Simulation summary

DD-PBE0 on HSE06 geometries gives Si on the B site adjacent to a vacant B site in h-BN (q=-1, S=1/2, approx. C1, expt. lattice) a net spin on all the B atoms of 0.01 electrons, a net spin on all the N atoms of 0.99 electrons and a net spin on all the Si atoms of 0.00 electrons. DD-PBE0 on HSE06 geometries gives B on the Si site adjacent to a H interstitial in hafnon (HfSiO₄) (q = +1, S = 1/2, approximately C1 symmetry) a net spin on all the B atoms of -0.01 electrons, a net spin on all the H atoms of 0.00 electrons, a net spin on all the Hf atoms of -0.01 electrons, a net spin on all the O atoms of 1.03 electrons and a net spin on all the Si atoms of 0.00 electrons. PBEsol on HSE06 geometries gives B on the Mg site adjacent to Na on the Mg site in B1 MgO (q = -1, S = 1/2, approximate Cs symmetry) a net spin on all the B atoms of 0.51 electrons, a net spin on all the Mg atoms of 0.16 electrons, a net spin on all the Na atoms of 0.01 electrons and a net spin on all the O atoms of 0.32 electrons. r2SCAN on HSE06 geometries gives B on C's site next to Cl on C's site in 4H-SiC (P63mc) (4H polytype, charge -1, spin 1/2, on the hexagonal site of C and the quasi-cubic site of C, about C1 symmetry) a net spin on all the B atoms of 0.00 electrons, a net spin on all the C atoms of 0.31 electrons, a net spin on all the Cl atoms of 0.02 electrons and a net spin on all the Si atoms of 0.67 electrons.